crystal, symmetry, case, theory, result
AuCl3, P21/c, -, r2SCAN+D3(BJ), maximum first-shell bond length around gold 2.356 angstrom
AuS2Cl, C2221, -0.5% uniaxial strain parallel to [100], HSE06+D3, maximum first-shell bond length around gold 2.462 angstrom; mean transverse strain ε_trans 0.183 %
AuAg4CuSn4, Pm, "biaxial ε_∥ = -2%, (001) plane", GGA-PBEsol, maximum first-shell bond length around gold 3.046 angstrom; ε_zz (z normal to the (001) plane) 3.261 %
VAu2, Cmcm, -3% uniaxial strain parallel to [100], GGA-PBEsol, maximum first-shell bond length around gold 2.803 angstrom; mean transverse strain ε_trans 0.917 %
HfTi3Co2Au2, Cm, P = 15 GPa, r²SCAN, maximum first-shell bond length around gold 2.800 angstrom; dilatation ΔV/V -8.112 %
LaAuZn2Si, Imm2, -2.4% uniaxial strain parallel to [100], r²SCAN, maximum first-shell bond length around gold 2.601 angstrom; mean transverse strain ε_trans 0.751 %